Computed values

Calculations on aluminum on the titanium site neighboring fluorine on the oxygen site in rutile (titanium dioxide) (charge +1, spin 1/2, about C1 symmetry, nucleus: Ti with 6 O at 1.86 to 2.16 Å, 2.16 Å from the atom with the most spin) with r2SCAN on HSE06 geometries (remark: in a test radical the isotropic part was over 25% off the all-electron value) yield an isotropic HFCC of titanium-47 of 3.95 MHz and a ⁴⁷Ti anisotropic hyperfine coupling b (A∥ = a + 2b) of -0.21 MHz.